Q: What does r²SCAN give for Mo migration by the vacancy mechanism in MoC (P-6m2) (self-diffusion, rich limits set by the pure elements or spontaneous vacancies, ignoring other compounds) (remark: this method missed its lab check; diffusion in real samples may be far faster)?
A: The activation energy of diffusion with equilibrium vacancies (Mo-rich) is 9.09 eV and the activation energy of diffusion with equilibrium vacancies (C-rich) is 8.66 eV.

Task: estimate the G0W0 from r²SCAN result for free-standing monolayer 2H-MoS2.
Answer: calculated band gap 2.49 eV

Q: What does ωB97X-D3(BJ) give for gaseous LuCl2⁻ (singlet, anion of: lutetium dichloride)?
A: The zero-point energy is 0.036 eV.

Task: estimate the r²SCAN+rVV10 on rescaled rev-vdW-DF2 geometries result for Sn substituting for one Co atom at a depth of 0.9 Å in Co/Si-terminated CoSi(100) (Sn moves off-site on relaxation) (remark: the same calculation in rev-vdW-DF2 missed its lab check on pure metals; the slab may have a lower magnetic state; the clean slab may be magnetic).
Answer: substitution energy (Sn taken from solid α-Sn, Co returned to ferromagnetic solid Co) 0.30 eV

Q: What does r²SCAN+rVV10 give for antipolar orthorhombic (Pbca) HfO2 with Sr on 6.25% of the cation sites and compensating vacancies on 3.12% of the O sites, with the dopants filling adjacent cation planes in turn, normal to the polar phase's b axis (supercell of Hf₃₀Sr₂O₆₂, σij = 0 for all components)?
A: The volume per cation site is 33.56 Å³.

Task: estimate the detailed balance with unit sticking on rev-vdW-DF2 result for AlClI₂ adsorbed on the Al/Rh termination of RhAl(110) (remark: this method missed its lab check on binding energies; a pose with a barely broken bond is lower; some starts fell apart, so it may be short-lived).
Answer: log10 of the desorption rate constant in s⁻¹ (200 °C) -9.4, log10 of the desorption rate constant in s⁻¹ (300 °C) -4.9 and log10 of the desorption rate constant in s⁻¹ (400 °C) -1.7

Q: What does r²SCAN+rVV10 give for the reaction O-H* + MoCl5 → O-MoCl4* + HCl at a full inhibitor layer of acetylacetone (enol) (bound by Hacac + OH* → C5H7O2* + H2O; 2.8 per nm²), less one molecule per cell, on Cu₂O(100) with 5.6 bridging OH/nm² (model of native copper oxide) (cell footprint 1.43 nm²) (remark: not checked against measurements; an unconfirmed saddle)?
A: The transition-state energy (relative to the separated reactants) is -1.75 eV, the activation barrier (from the adsorbed state) is 0.97 eV and the shift of the transition-state energy by the inhibitor (inhibited less uninhibited surface, each at its best site) is 0.49 eV.

Q: What does PBEsol on HSE06 geometries give for the model's 5 O atoms bonded to three Hf in the amorphous Hf0.5Zr0.5O2 in a stack of Hf0.5Zr0.5O2/SiO2 on Si(001) (remark: atoms' shifts narrowly missed their lab check; one small model of the interface; includes this model's interface dipole)?
A: The mean initial-state O 1s binding-energy shift (relative to the mean line inside the amorphous SiO2 on the channel's upper face) is -0.14 eV, the lowest initial-state O 1s binding-energy shift (relative to the mean line inside the amorphous SiO2 on the channel's upper face) is -0.23 eV and the highest initial-state O 1s binding-energy shift (relative to the mean line inside the amorphous SiO2 on the channel's upper face) is 0.01 eV.

Q: What does optB88-vdW//r²SCAN+rVV10 give for the reaction O-H* + Hf(NMe2)4 → O-Hf(NMe2)3* + HNMe2 (Hf(NMe2)4 = tetrakis(dimethylamido)hafnium) at a full inhibitor layer of aniline (bound by aniline + OH* → C6H6N* + H2O; 4.2 per nm²), less one molecule per cell, on OH-terminated amorphous HfO₂ (6.7 OH nm⁻²) (cell footprint 1.19 nm²) (remark: not checked against measurements; a surface atom is drawn up, over an unknown barrier; one patch of a glass that a learned potential made)?
A: The reaction energy (from the separated reactants to the adsorbed products) is -1.10 eV and the reaction energy (from the separated reactants to the separated products) is -0.46 eV.

Task: estimate the r²SCAN result for interstitial-type O defect near the boundary of non-crystalline Al₂O₃ on non-crystalline InGaZn₄O₇ (0.3 Å into the amorphous Al2O3 from interface 2, bonded to 1 Al + 1 O at charge 0, bonded to 2 Al + 1 Ga at charge -2, Fermi level at the VBM of amorphous InGaZn4O7, against O2 molecules) (remark: one site in one model; not checked against measurements).
Answer: formation energy (charge 0) 0.52 eV

Task: estimate the PBE0-D3(BJ)//ωB97X-D3(BJ) result for the gas-phase ion-pair formation e⁻ + BF3(NCMe) → BF3⁻ + MeCN⁺ + e⁻ (NCMe: acetonitrile) (remark: not checked against measurements).
Answer: thermochemical threshold energy at 0 K 12.56 eV

Q: What does r²SCAN on HSE06 geometries give for a Sn-on-Si substitution in beta-Si₃N₄ (charge -1, spin 1/2, about Cs symmetry, nucleus: Si with 4 N at 1.71 to 1.73 Å, 5.88 Å from the atom with the most spin, mean of 2 alike) (remark: this charge is never the stable one)?
A: The net spin on the atom (in its Voronoi cell) is 0.002 electrons.

Q: What does HSE06-D3(BJ)//r²SCAN+rVV10 give for the reaction Br* + H* → HBr(g) (recombinative desorption) at neighbouring atoms of two dimers in one row (Si-Br and Si-H) on Si(001)-(2×1):H surface, apart from the reacting sites (cell cross-section 2.36 nm² parallel to the surface) (remark: not checked against measurements)?
A: The reaction energy (to the separated products) is 3.27 eV, the reaction energy (to the adsorbed products, before desorption) is 2.92 eV and the desorption energy of the gaseous product is 0.35 eV.

Q: What does r²SCAN on r²SCAN+rVV10 geometries give for a C atom (in C2H6In; bonded to 3 H and In; one of 2 alike) of reacted InMe3 (split into C2H6In (on O) and CH3 (on Zn)) on hydroxylated wurtzite ZnO(0001) (5.6 bridging OH/nm²) (surface coverage 0.92 nm⁻²) (remark: the slab has an unscreened polarization field; other products may be lower)?
A: The Bader charge of C (ground state) is -0.38 e, the Bader charge of C (with the core hole, counting its charge) is -1.21 e, the adsorbate's gain of Bader electrons with the core hole (which overstates the charge transfer) is 0.22 and the range of the initial-state C 1s shifts over the like atoms (highest less lowest) is 0.08 eV.

Task: estimate the LAK on r²SCAN geometries result for a Zn atom (bonded to 4 O and 1 H; to 4 O without the defect; 1.71 Å from the defect) at interstitial H (charge -1; as H on metal; nearest metals Zn at 1.6 Å, Zn at 1.7 Å, In at 2.7 Å, In at 3.4 Å and Ga at 3.6 Å) in a-In–Ga–Zn–O with cation ratio In:Ga:Zn = 5:1:6 (remark: such values missed their lab check; a learned potential made the glass; usually not the lowest form at this charge; includes a lasting rearrangement of the glass).
Answer: quadrupole coupling C_Q of ⁶⁷Zn 15.7 MHz

Q: What does r²SCAN give for an O atom (bonded to 1 In and 2 Ga; 3.08 Å from the defect) at an O vacancy (charge 0; the missing O was bonded to 1 In, 1 Ga and 1 Zn; nearest metals In at 1.7 Å, Ga at 1.7 Å, Zn at 2.4 Å, Ga at 3.0 Å and Zn at 3.7 Å) in amorphous InGaZnO4 of low density (4.75 g/cm³) (remark: such values missed their lab check; a learned potential made the glass)?
A: The quadrupole coupling C_Q of ¹⁷O is 4.67 MHz and the field-gradient asymmetry η is 0.54.

Q: What does rev-vdW-DF2 give for interstitial C in the subsurface of Si-terminated C54-TiSi₂(111) (axes a < b < c, 1.5 C atoms/nm², most stable site 2.15 to 4.3 Å deep) (remark: this method missed its lab check on pure metals; the clean surface is partly reconstructed)?
A: The absorption energy (C taken from gaseous CH4 minus 2 H2, negative if exothermic) is 2.91 eV.

Q: What does HSE06 give for H_O in a-InZnO (In:Zn = 1:3) (averaged over 10 sites coordinated by 1 In and 3 Zn, EF at the CBM, referenced to ½O₂ and ½H₂) (remark: a learned potential made the glass; not checked against measurements; some of its traps are shallow in r2SCAN, and may ionise in a larger cell)?
A: The formation energy (charge -1) is 4.83 eV.

Task: estimate the CCSD(T) with measured sublimation enthalpies and rev-vdW-DF2's formation energy of the solid result for the reaction MoO2Cl2(g) + 4 SiHCl3(g) + 3 H2(g) → MoSi2(s) + 2 SiCl3OH(g) + 8 HCl(g).
Answer: reaction enthalpy at 298 K 0.15 eV

Task: estimate the r²SCAN+rVV10 result for the reaction H* + H* → H2(g) (recombinative desorption) at the two atoms of one dimer (Ge-H and Ge-H) on otherwise adsorbate-free Ge(001)-2×1 at −1.5% in-plane strain (cell cross-section 2.48 nm² parallel to the surface) (remark: other bonds change too; the surface rearranged as it relaxed).
Answer: H-H distance at the transition state (a bond that the reaction forms) 1.10 Å, Ge-H distance at the transition state (a bond that the reaction breaks, shorter of two) 1.69 Å, Ge-H distance at the transition state (a bond that the reaction breaks, longer of two) 1.99 Å and lower bound on the transition state's imaginary frequency 1172 cm-1

Q: What does PBEsol + Boltzmann transport with electron-phonon scattering give for D022 Al₃V (I4/mmm) (remark: the same calculation in r2SCAN missed its lab check on Hall coefficients for a constant mean free path)?
A: The ordinary weak-field Hall coefficient at 295 K (negative if electron-like) (field along a) is -55.4 ×10⁻¹⁰ m³/C, the ordinary weak-field Hall coefficient at 295 K (negative if electron-like) (field along c) is 72.1 ×10⁻¹⁰ m³/C, the ordinary weak-field Hall coefficient at 295 K (negative if electron-like) (averaged over directions) is -12.9 ×10⁻¹⁰ m³/C and the phonon-limited Hall mobility at 295 K (from the means over directions) is 41 cm²/(V s).

Q: What does HSE06 + Boltzmann transport with a constant mean free path give for Li₂IrGa (F4̄3m) (r2SCAN-relaxed structure) (remark: not checked against measurements)?
A: The transverse orbital magnetoresistance Δρ/ρ (averaged over three axes, with field times mean free path at 100 T nm) is 0.56 %, the transverse orbital magnetoresistance Δρ/ρ (averaged over three axes, with field times mean free path at 1000 T nm) is 20 %, the longitudinal orbital magnetoresistance Δρ/ρ (averaged over three axes, with field times mean free path at 100 T nm) is 0.23 % and the longitudinal orbital magnetoresistance Δρ/ρ (averaged over three axes, with field times mean free path at 1000 T nm) is 5.4 %.

Task: estimate the r²SCAN+rVV10 result for the etch step (*O)2SiF2 + HF(g) + NH3(g) → (*O)SiF3 + *OH + NH3(g) (HF breaking the Si-O back bond, with NH3 as the proton's relay) on amorphous SiO2 with 4.1 F per nm² (at the Si that starts bonded to F at 1.56, F at 1.58, O at 1.60 and O at 1.61 Å, whose 1.61 Å bond breaks, 1.45 nm² cell) (remark: one patch of a glass that a learned potential made; one site of one small amorphous model; the surface is metastable, as it has a lower form).
Answer: change in the cell's outward dipole (after the step, with any gaseous product gone, from the surface before the step) 0.09 e Å

Q: What does B3LYP-D4/C-PCM give for the aqueous cleavage of the Ga-O bond of Ga(OH)2(H2O)-OSn(OH)3 (a cluster model of an oxide of In, Ga, Zn or Sn, such as IGZO or ITO) by H2O2 (keeping its O-O bond) (with 3 extra explicit water molecules and 1 M etchant, route where the new group first attaches to the metal) (remark: this method missed its lab check; the metal has fewer neighbors than in many solids, so may react far more easily than its film; the metal may hold too few waters; ωB97M-V's barriers on metals are below measured ones; forms with a further bridge, which can be much lower, were left out)?
A: The Gibbs energy rise at 25 °C (between the two points that set ωB97M-V's barrier) is 60.4 kJ/mol.